Compound & Space group & Case & Method & Remark & Result & measured \\
\hline
Hf2ZrAl & Pmm2 & Ti substituting for Al, 12.5% Ti & WC & - & density of states N(E) averaged over approximately EF ± 0.4 eV 0.943 states/eV per atom & - \\
rhombohedral ordered In0.5Ga0.5S0.5Se0.5 & #160 & two-dimensional crystal, 4-layer slab & PBE+D3(BJ) & doubtful & conduction band minimum below the vacuum level 4.78 eV & - \\
monoclinic VSnS4 & #12 & two-dimensional crystal, 2-layer slab & PBE+D3(BJ) & doubtful: the cells may differ in a second way, such as a distortion that only some of them made, so their differences needn't come from the stated change & density of states N(E) averaged over approximately EF ± 0.2 eV 0.387 states/eV per atom; spin polarization P close to the Fermi level 72.25 %; largest atomic spin magnetic moment 0.829 Bohr magnetons & - \\
6H-ZnS & P63mc & (10-10) surface, 10.9 Å film & HSE06@PBE & - & conduction band minimum below the vacuum level 3.73 eV & ZnS (zincblende, F-43m): electron affinity 3.9 eV \\
hexagonal ordered Ta0.5Nb0.5SSe & #187 & - & DFT (LDA) & doubtful & density of states N(E) averaged over approximately EF ± 0.4 eV 0.676 states/eV per atom & - \\
rhombohedral LiBiO3 & #148 & - & rSCAN & - & mean atomic volume 12.4 Å³/atom & - \\
orthorhombic SiC & #36 & with -1% equibiaxial strain applied parallel to (10-10) & DFT-PBEsol & - & computed widest DOS gap near the Fermi level EF 2.062 eV; computed energy gap between occupied and unoccupied states 2.062 eV & unstrained SiC (2H, P63mc): band gap 3.3 eV \\
triclinic ordered Mg0.75Zn0.25SiN2 & #1 & neutral N self-interstitial, 32-atom simulation cell & DFT-PBEsol & - & greatest distance moved by any host atom 0.730 angstrom & - \\
trigonal InGaAlAs3 (11-20) surface & #156 & film thickness 4.2 Å & GLLB-SC & - & computed band gap 2.90 eV & - \\
In2PSb & R3m & (11-20) surface, 6.6 Å film & DFT-r2SCAN & doubtful: it includes the strain energy of another functional's geometry & surface energy σ 0.52 J m⁻² & - \\
B11 TiCu (100) surface & - & film thickness 9.4 Å & DFT-PBEsol & - & density of states N(E) averaged over approximately EF ± 0.2 eV 0.862 states/eV per atom & - \\
orthorhombic VOF & #59 & two-dimensional crystal, 1 monolayer & PBE+D3(BJ) & - & ⟨dNN⟩ 1.968 angstrom; vertical distance between the top and bottom atoms 4.306 angstrom; cell parameter a 3.082 angstrom; unit cell dimension b 3.831 angstrom & - \\